{"formula": "SiO2-doped TiO2 glass (22 mol% SiO2)", "xc": "r2SCAN+rVV10", "remark": "a learned potential made the glass", "mass density ρm [g/cm3]": 3.472, "tensile modulus [GPa]": 103, "mean cationic coordination number ⟨CN⟩": 5.10, "average bond length [angstrom]": 1.870, "ΔE_form [eV atom⁻¹]": -3.20}
{"formula": "amorphous In65Zn35 oxide", "xc": "r2SCAN+rVV10", "remark": "a learned potential made the glass", "mass density ρm [g/cm3]": 6.551, "tensile modulus [GPa]": 99.6, "mean cationic coordination number ⟨CN⟩": 5.14, "average bond length [angstrom]": 2.111, "ΔE_form [eV atom⁻¹]": -1.70}
{"formula": "HfO2-SrO-Ta2O5-Nb2O5 glass (molar ratio 37.5:37.5:15:10)", "xc": "r2SCAN+rVV10", "remark": "a learned potential made the glass", "mass density ρm [g/cm3]": 6.648, "tensile modulus [GPa]": 90.3, "mean cationic coordination number ⟨CN⟩": 6.24, "average bond length [angstrom]": 2.212, "ΔE_form [eV atom⁻¹]": -3.33}
{"formula": "Se59As23Ge11Si7 glass", "xc": "r2SCAN+rVV10", "remark": "a learned potential made the glass", "mass density ρm [g/cm3]": 4.073, "tensile modulus [GPa]": 13.4, "average coordination number": 2.60, "average bond length [angstrom]": 2.390, "ΔE_form [eV atom⁻¹]": -0.163}
{"formula": "amorphous Hf44Zr39Sc17 oxide", "xc": "r2SCAN+rVV10", "remark": "a learned potential made the glass", "mass density ρm [g/cm3]": 6.810, "tensile modulus [GPa]": 121, "mean cationic coordination number ⟨CN⟩": 6.08, "average bond length [angstrom]": 2.102, "ΔE_form [eV atom⁻¹]": -3.69}
{"formula": "HfO2-Al2O3-Sc2O3 glass (molar ratio 60.1:26.6:13.3)", "xc": "r2SCAN+rVV10", "remark": "a learned potential made the glass", "mass density ρm [g/cm3]": 6.603, "tensile modulus [GPa]": 159, "mean cationic coordination number ⟨CN⟩": 5.79, "average bond length [angstrom]": 2.024, "ΔE_form [eV atom⁻¹]": -3.57}
{"formula": "amorphous Ti47Nb44Ta9 oxide", "xc": "r2SCAN+rVV10", "remark": "a learned potential made the glass", "mass density ρm [g/cm3]": 4.650, "tensile modulus [GPa]": 92.8, "mean cationic coordination number ⟨CN⟩": 5.70, "average bond length [angstrom]": 1.954, "ΔE_form [eV atom⁻¹]": -3.05}
{"formula": "non-crystalline Fe65P25Si10", "xc": "r2SCAN meta-GGA", "remark": "a learned potential made the glass", "mass density ρm [g/cm3]": 6.645, "average coordination number": 11.4, "average bond length [angstrom]": 2.524, "ΔE_form [eV atom⁻¹]": -0.157}
{"formula": "Al2O3-TiO2 glass (molar ratio 50.4:49.6)", "xc": "r2SCAN+rVV10", "remark": "a learned potential made the glass", "mass density ρm [g/cm3]": 3.448, "tensile modulus [GPa]": 141, "mean cationic coordination number ⟨CN⟩": 4.91, "average bond length [angstrom]": 1.857, "ΔE_form [eV atom⁻¹]": -3.25}
{"formula": "ZrO2-MgO-La2O3-HfO2 glass (molar ratio 39.8:29.5:13.6:17)", "xc": "r2SCAN+rVV10", "remark": "a learned potential made the glass", "mass density ρm [g/cm3]": 5.882, "tensile modulus [GPa]": 115, "mean cationic coordination number ⟨CN⟩": 6.03, "average bond length [angstrom]": 2.198, "ΔE_form [eV atom⁻¹]": -3.54}
{"formula": "In0.65Sn0.24Ga0.11O1.62 glass", "xc": "r2SCAN+rVV10", "remark": "a learned potential made the glass", "mass density ρm [g/cm3]": 6.651, "tensile modulus [GPa]": 107, "mean cationic coordination number ⟨CN⟩": 5.54, "average bond length [angstrom]": 2.108, "ΔE_form [eV atom⁻¹]": -1.80}
{"formula": "La2O3-ZrO2-Al2O3 glass (molar ratio 48.8:45:6.2)", "xc": "r2SCAN+rVV10", "remark": "a learned potential made the glass", "mass density ρm [g/cm3]": 5.840, "tensile modulus [GPa]": 91.6, "mean cationic coordination number ⟨CN⟩": 6.35, "average bond length [angstrom]": 2.338, "ΔE_form [eV atom⁻¹]": -3.68}
{"formula": "amorphous Si73Zr14Ca13 oxynitride with 7% N", "xc": "r2SCAN+rVV10", "remark": "a learned potential made the glass", "mass density ρm [g/cm3]": 2.881, "tensile modulus [GPa]": 78.1, "mean cationic coordination number ⟨CN⟩": 4.53, "average bond length [angstrom]": 1.859, "ΔE_form [eV atom⁻¹]": -2.96}
{"formula": "non-crystalline W61Cu15B14Hf10", "xc": "r2SCAN meta-GGA", "remark": "a learned potential made the glass", "mass density ρm [g/cm3]": 15.78, "average coordination number": 12.1, "average bond length [angstrom]": 2.760, "ΔE_form [eV atom⁻¹]": 0.231}
{"formula": "Al2O3-Sc2O3-SiO2 glass (molar ratio 50:31.8:18.2)", "xc": "r2SCAN+rVV10", "remark": "a learned potential made the glass", "mass density ρm [g/cm3]": 3.227, "tensile modulus [GPa]": 126, "mean cationic coordination number ⟨CN⟩": 4.87, "average bond length [angstrom]": 1.914, "ΔE_form [eV atom⁻¹]": -3.38}
{"formula": "SiO2-P2O5-B2O3-Al2O3 glass (molar ratio 54:19.7:15.3:10.9)", "xc": "r2SCAN+rVV10", "remark": "a learned potential made the glass", "mass density ρm [g/cm3]": 2.333, "tensile modulus [GPa]": 56.6, "mean cationic coordination number ⟨CN⟩": 3.85, "average bond length [angstrom]": 1.575, "ΔE_form [eV atom⁻¹]": -2.72}